| Crystal | Space group | System | Method | Remark | Formation energy [eV] |
|---|---|---|---|---|---|
| Ni2Cu7 | P-62m, no. 189 | neutral Cu_Ni, 27-atom cell, Ni-rich | DFT-PBEsol | - | -0.2 |
| Ag14InSn | P4/mmm, no. 123 | neutral V_Ag (site 1 of 5), 32-atom cell, from the pure elements | PET-OMat-S (machine-learned potential) | - | 0.8 |
| PbCd2Hg2Se5 | P1 | neutral Cd vacancy (site 1 of 2), 30-atom cell, from the pure elements | hybrid DFT (HSE06) | doubtful: it includes the strain energy of another functional's geometry | 2.8 |
| SrCa2Au | P4/mmm | neutral Ca vacancy, 32-atom cell, from the pure elements | PET-MAD-S 1.6 (machine-learned potential) | - | 1.3 |
| Hf2TiNi4Ge4 | Immm, no. 71 | neutral V_Ge (9-fold site), 33-atom cell, from the pure elements | DFT (LDA) | doubtful: it includes the strain energy of another functional's geometry | 2.8 |
| AuCu2GaS4 | I-42m, no. 121 | neutral S_Au, 32-atom cell, from the pure elements | DFT (r2SCAN) | - | 1.3 |
| RbScIn2Cl6 | R3, no. 146 | neutral Cl_i, 30-atom cell, from the pure elements | DFT (r2SCAN) | doubtful: it includes the strain energy of another functional's geometry | -0.6 |
| IrRhNiAl3 | P3m1 | neutral Ir vacancy, 36-atom cell, from the pure elements | hybrid DFT (HSE06) | doubtful: it includes the strain energy of another functional's geometry | 1.7 |
| Sc4Pt2AgCu | R-3m | neutral Sc-on-Pt antisite, 32-atom cell, from the pure elements | BEEF-vdW | doubtful: it includes the strain energy of another functional's geometry | 3.6 |
| BaAlGe | P-6m2, no. 187 | neutral V_Ba, 24-atom cell, from the pure elements | DFT (LDA) | doubtful: it includes the strain energy of another functional's geometry | 3.1 |
| SrAg8Ga4 | C2/m, no. 12 | neutral V_Ag (14-fold site), 26-atom cell, from the pure elements | MACE-MPA-0 (machine-learned potential) | - | 0.5 |
| Ir2AuZn4 | Cmmm, no. 65 | neutral V_Ir, 28-atom cell, from the pure elements | hybrid DFT (HSE06) | doubtful: it includes the strain energy of another functional's geometry | 1.2 |
| CaLa2Zn3 | P4/mmm, no. 123 | neutral Zn_La, 24-atom cell, from the pure elements | TM | doubtful: it includes the strain energy of another functional's geometry | 1.0 |
| Sr8BiSb5 | I-4, no. 82 | neutral O_i, 28-atom cell, from the pure elements | LAK | doubtful: it includes the strain energy of another functional's geometry | -3.0 |
| Ta3Cu2 | I4/mmm, no. 139 | neutral V_Ta (9-fold site), 25-atom cell, Cu-rich | DFT-PBEsol | - | 2.9 |
| Cu9Zn2Ge | P4/mmm, no. 123 | neutral B_i, 48-atom cell, from the pure elements | DFT-PBEsol | - | 2.2 |